First-principles data

ωB97X-D3(BJ) gives gaseous SiCl3I⁺ (doublet, cation of: trichloroiodosilane) a maximum Hirshfeld net spin (α − β) at any one chlorine centre of 0.07 and a Hirshfeld Nα − Nβ for the I atom of 0.92. HSE06 on r2SCAN+rVV10 geometries gives an isolated slab with 8 metal-atom layers built from bulk ferroelectric Pca21 Hf0.5Zr0.5O2 in the (110) orientation (P ∥ c, alt. Hf/Zr planes, O swapped for NH on both sides, 1 per side per 37 Å²) (remark: not checked against measurements; sensitive to the arrangement of H) a size of the vacuum-level shift from one face to the other of 0.00 eV and a Δ(E_vac − E_VBM) relative to the bare film (bulk VBM, mean of the two faces) of -0.12 eV. r2SCAN+rVV10 gives a surface Hf atom (bonded to 4 O and 2 F, and to Cl of the adsorbate; 1.0 Å below the adsorbate-free surface's top heavy atom) beside intact adsorbed HfCl4 on fluorinated monoclinic HfO2(001) with 7.6 × 10¹⁴ bridging F atoms/cm² (surface coverage 0.95 nm⁻²) (remark: one of several forms of this termination; the surface is metastable, as it has a lower form) a shortest Hf–O bond of 1.93 Å, a length of the longest hafnium–oxygen bond of 2.26 Å, a shortest Hf–F bond of 2.09 Å, a length of the longest hafnium–fluorine bond of 2.16 Å and a distance from surface Hf to the bonded Cl atom of the adsorbate of 2.66 Å. LAK on r2SCAN geometries gives an O atom (bonded to 1 In and 2 Ga at 1.91 to 2.28 Å) in amorphous InGaZnO4 (a-InGaZnO4) (defect-free quenched configuration #8) (remark: such values missed their lab check; a learned potential made the glass) a ¹⁷O NMR quadrupolar coupling parameter C_Q of -4.03 MHz. RPBE//rev-vdW-DF2 predicts that CCN adsorbed on Ni/Si-terminated NiSi(111) (remark: the same calculation in rev-vdW-DF2 missed its lab check) has a formation energy taking CH4(g), NH3(g) and H2(g) as reference states of 4.50 eV. rev-vdW-DF2//r2SCAN+rVV10 predicts that a full inhibitor layer of aniline (bound by aniline → C6H6N* + H*) on bare amorphous Al2O3 (1.11 nm² cell, 2.7 molecules per nm²) (remark: r2SCAN+rVV10 missed its lab check on layers' densities and losses; one patch of a glass that a learned potential made) has a mean ΔE_rxn per molecule of -1.40 eV and a reaction energy of putting back the most weakly held molecule of -1.20 eV. r2SCAN+rVV10 gives polar orthorhombic (Pca21) Hf0.5Zr0.5O2 with La on 6.25% of the cation sites and compensating vacancies on 1.56% of the O sites ((001) film at +2% biaxial strain, one quasi-random Hf15Zr15La2O63 cell, uniform polarization reversal through the tetragonal structure) (remark: the tetragonal structure is no minimum here, so the path may pass by others) a V‡ per cation site of 35.22 Å^3 and a calculated band gap (at the transition state) of 4.0 eV. PBEsol ΔSCF on r2SCAN+rVV10 geometries gives a Cl atom (bonded to Al; one of 3 alike) of intact adsorbed AlCl3 on OH-terminated α-quartz SiO2(0001) with 9.7 OH nm⁻² as geminal silanols (surface coverage 0.70 nm⁻²) (remark: not checked against measurements) a Cl 2p3/2 core-level shift with respect to Al-bound Cl in gaseous AlCl3 of -1.70 eV. r2SCAN meta-GGA gives C migration by the interstitial mechanism in TiSi (Pnma) (at the highest saddle for diffusion in three dimensions, C next to 2 Ti and 3 Si) a closest C-Ti contact of 1.92 Å, a closest C-Si contact of 1.95 Å, a distance between the C atom and the closest Ti site of the perfect lattice of 1.60 Å and a C hop length of 3.26 Å. HSE06 ΔSCF on r2SCAN geometries gives a metal with a share of the trapped electrons at an O vacancy holding one H (charge -1; with two electrons trapped on metals) in amorphous mixed oxide of indium, gallium and zinc in the atomic proportions 3:2:1 (remark: not checked against measurements; a learned potential made the glass; most sites may ionize in a larger cell; some sites include a lasting rearrangement of the glass; most sites are probably less stable than at charge +1) a 1σ spread of the In 3d core-level binding-energy shift over 9 sites where that atom is In of 0.34 eV. LDA on rescaled PBEsol geometries gives the step along [011] on the (100) surface of Rh (Fm-3m) (unreconstructed, one layer high) (remark: not checked against measurements; fitted to a few narrow terraces) a prefactor A of the repulsive energy per unit length A/w² between steps a distance w apart of 174 meV Å. r2SCAN meta-GGA predicts that an O atom (bonded to 3 Ga; 3.12 Å from the defect) at an O vacancy holding two H (charge 0; as two H on metals; the missing O was bonded to 3 Ga; nearest metals Ga at 1.6 Å, Ga at 2.0 Å, Ga at 2.1 Å, Ga at 3.5 Å and Ga at 3.5 Å) in amorphous Ga-Zn oxide (Ga:Zn = 5:1) (remark: such values missed their lab check; a learned potential made the glass) has a ¹⁷O NMR quadrupolar coupling parameter C_Q of 5.29 MHz and an asymmetry parameter of the nuclear quadrupole interaction of 0.58. r2SCAN+rVV10//rev-vdW-DF2 predicts that atomic O adsorbed on Ru(0001) precovered with 1.3 PhEt per nm² (1.59 nm² cell, PhEt: ethylbenzene) (remark: the same calculation in rev-vdW-DF2 missed its lab check on clean surfaces; the clean surface's cell may differ in width) has a change in adsorption energy relative to the clean surface (positive = weaker binding) of -0.02 eV. DD-RSH-CAM predicts that interstitial H in rutile SnO2 (P42/mnm) (remark: this method missed its lab check) has a most positive stable charge of 1 e and a lower limit of the stable charge states of 0.00 e. r2SCAN+rVV10 gives a C atom (bonded to 3 H and O; C-O 1.40 Å) of intact adsorbed Ti(OMe)4 on bare (110) face of RuAl (surface coverage 1.00 nm⁻²) a shortest C–H bond of 1.09 Å, a length of the longest carbon–hydrogen bond of 1.13 Å and a height relative to the topmost heavy atom of the surface before adsorption of 2.7 Å. r2SCAN+rVV10 gives the etch step (*Ge)3GeH + HF(g) + H2O(g) → (*Ge)2GeHF + *GeH + H2O(g) (HF breaking the Ge-Ge back bond, with H2O as the proton's relay) on slab of Ge(111) whose top-layer atoms are each capped with one H (1.25 nm² supercell) (remark: not checked against measurements) a coadsorption energy E_coads of both reactant molecules (negative = bound) of -0.72 eV, an energy of reaction for infinitely separated reactants and products of 0.55 eV, a ΔE (separated reactants → adsorbed products) of 0.25 eV and an energy required to desorb the volatile reaction product of 0.30 eV. a collision-limit estimate on ωB97M(2)//PBE0-D3(BJ) with Lindemann falloff predicts that the gas-phase reaction Mo(CH2CHCH2)Cp(CO)2 → Mo(CH2CHCH2)Cp(CO) + CO (remark: not checked against measurements; a ground state's spin is unsure) has a lg(k_upper / s⁻¹) at 300 °C, 100 Pa of N2 of -0.2. r2SCAN+rVV10 predicts that an F atom (in C5H2F5O2; bonded to C, and to Ti of the surface) of reacted hexafluoroacetylacetone (enol) (split into C5H2F5O2 (on Ti) and F (on Ti)) on bare (100) face of TiN (surface coverage 0.86 nm⁻²) (remark: other products may be lower) has a F-C bond distance of 1.41 Å, an interatomic distance of the F-Ti bond (adsorbate to substrate) of 2.38 Å and a height relative to the topmost heavy atom of the surface before adsorption of 2.2 Å. harmonic transition-state theory on optB88-vdW//rev-vdW-DF2 gives the reaction NH* + O* → OH* + N* on Sc/Si-terminated ScSi(010) (axes c < a < b) (remark: the same calculation in rev-vdW-DF2 missed its lab check on barriers; a lower minimum than the products' lies just after the saddle) a log10 of the reverse rate constant in s⁻¹ at 300 °C, per site at unit coverages of 13.1. DFT (PBEsol) gives polar orthorhombic (Pca21) ZrO2 (coherent (nucleation-free) switching through Pbcm, oxygen shifting across the cation planes, (111) film, -2% biaxial strain) (remark: not checked against measurements) a ferroelectric switching energy barrier of 119.5 meV per formula unit and a half the switched polarization along c of 64.1 μC/cm². DFT (PBEsol) predicts that diffusion of the Al vacancy along the coincidence interface of Al-terminated θ-CuAl2(001) with TiN(001) (surface cell ratio 1:4, misorientation 0°, ε1 = 0.3% and ε2 = 0.3% in TiN) (remark: the same calculation in r2SCAN missed its lab check; an idealized interface) has a migration energy barrier in the [010] direction of 0.54 eV, a migration energy barrier in the [-100] direction of 0.54 eV, a migration barrier along the easiest direction, referenced to bulk of 0.01 eV and a migration barrier in the easiest direction minus the bulk's, plus the segregation energy of -0.25 eV. PBEsol with a finer k-mesh on r2SCAN+rVV10 geometries gives the Rh(001)/P4mm-BaTiO3(001)/Rh(001) junction in short circuit (monodomain ferroelectric of 16 cation planes, TiO2 facing the bottom electrode and BaO the top, fcc Rh epitaxially strained to it, atomically sharp interfaces, up-polarized after the down state reversed spontaneously) (remark: the same calculation in HSE06 missed its lab check) an EC − EF at the interface that the polarisation points away from of 0.33 eV, a φBn at the interface where P points from the film into the electrode of 0.62 eV, a hole Schottky barrier height with polarization pointing away from the interface of 1.50 eV and a hole barrier height for polarization directed toward the interface of 1.21 eV. r2SCAN+rVV10 predicts that the etch step (*N)2(*NH)SiF + HF(g) + H2O(g) → (*N)2SiF2···*NH2 + H2O(g) (HF adding across the Si-N back bond (to *NH), with H2O as the proton's relay) on (0001)-oriented β-Si3N4 covered by OH and NH species at respective areal densities of 6.0 and 6.0 per nm² (1.50 nm² supercell) (remark: the surface is metastable, as it has a lower form) has an outward dipole moment of the cell at the TS relative to the unreacted surface of 0.26 e Å and an outward dipole difference per cell, μ_final − μ_initial, between the surfaces after and before the step, with any gaseous product desorbed of 0.13 e Å. transition-state theory on HSE06-D3(BJ)//r2SCAN+rVV10 predicts that the reaction GeH2(g) + Cl* → GeH2Cl* (insertion in a surface bond) at a surface Si atom on Cl-covered Si(110) (1.25 nm² cell) (remark: not checked against measurements; includes the strain of a crowded layer) has a log10 k (s⁻¹) for barrier crossing from the adsorbed state, 800 °C of 8.2 and a log10 k (s⁻¹) for barrier crossing from the adsorbed state, 1000 °C of 8.6. rev-vdW-DF2 predicts that Ni grown pseudomorphically on Zn(0001) (remark: the same calculation in r2SCAN+rVV10 missed its lab check on wetting; the program warned about an electronic state) has a mean adatom binding energy in the first ML, gas-phase atom reference (positive = bound) of 4.32 eV. r2SCAN with spin–orbit coupling + Boltzmann transport with a constant relaxation time gives A15 Nb3Os (after r2SCAN structural relaxation) (remark: the same calculation in r2SCAN missed its lab check on Hall coefficients for a constant mean free path) an ordinary Hall effect (OHE) coefficient at 295 K (weak field, negative for electrons) of 0.436 ×10⁻¹⁰ m³/C. RPBE gives a single Ag adatom at a close-packed step of Mo(110) an energy change on moving from the terrace to the foot of the step of -0.310 eV. RPBE on rescaled rev-vdW-DF2 geometries gives subsurface F interstitial at the Si-terminated (112) surface of tetragonal MoSi2 (4.8 F/nm² adlayer (4 per cell), weakest-bound atom placed in its most stable position 2.15 to 4.3 Å beneath the surface, all others adsorbed) (remark: the same calculation in rev-vdW-DF2 missed its lab check on pure metals; metastable, as a structure with a displaced host atom lies lower) an energy relative to the F adatom of 5.88 eV. RPBE on rescaled rev-vdW-DF2 geometries predicts that Ge in place of one Si atom 3.0 Å below the Si-terminated NiSi2(111) surface (remark: the same calculation in rev-vdW-DF2 missed its lab check on pure metals) has a formation energy of substitutional Ge on the Si site (referenced to the elemental solids) of 0.46 eV and a ΔE_seg (this site minus the equivalent site at 4.6 Å depth) of 0.01 eV. scalar-relativistic MP2 predicts that an isolated neutral P–Mo atom pair (lowest electronic state found, classical scattering, repulsive part of the potential, vs. center-of-mass energy) (remark: not checked against measurements; less sure, as one determinant describes the pair poorly) has a MTCS at 100 eV of 3.79 Å², a MTCS at 300 eV of 2.32 Å², a MTCS at 1000 eV of 1.14 Å² and a MTCS at 3000 eV of 0.549 Å². PBEsol ΔSCF on HSE06 geometries predicts that a Si atom (bonded to 2 O at 1.60 to 1.62 Å, 1 H at 1.65 Å and 1 Si at 2.26 Å; bonded to the added H; 0.5 Å into the amorphous SiO2 from the interface) at interstitial H (charge +1; 0.2 Å into the Si from the interface) in a stack of SiO2/Si(001) stack (structure 2) (remark: atoms' shifts narrowly missed their lab check; one small model of the interface; includes a wider rearrangement of the stack; atoms move off their sites; the frozen core made Si's shifts 12% too large in test molecules) has a ΔEB(Si 2p) relative to the same atom in the defect-free system of 0.85 eV, an initial-state Si 2p binding energy shift relative to the same atom in the defect-free structure of 0.90 eV and a final-state component of the Si 2p CLS vs. the same atom in the defect-free cell of -0.05 eV. TASK on r2SCAN+rVV10 geometries predicts that a shorted capacitor of polar (Pca21) Hf0.5Zr0.5O2 (001) between Ta-ended TaC(111) electrodes (8 cation planes thick, ordered alloy, rock-salt TaC strained to fit the film, abrupt single-domain model, polarization counted from cubic fluorite) (remark: not checked against measurements) has a through-thickness electric field in the film (positive along P, negative against it) of 3.6 MV/cm.